We ran r2SCAN on a Si dangling bond (backed by two Si and one O) near the interface of SiO2 on Si0.75Ge0.25(001) strained to Si (0.7 Å into the Si0.75Ge0.25 from interface 2, total charge +1, reaction: among the atoms of Si-H + H on an anion, a step that breaks O-H and forms H-H) (remark: one path at one site in one model; a more direct path may be much lower; the H2 is bound to the site; the same calculation in HSE06 missed its lab check) and found that its energy of the transition state relative to the neutral dangling bond alone, H2 in the gas and a hole at the valence edge of Si0.75Ge0.25 is 0.45 eV.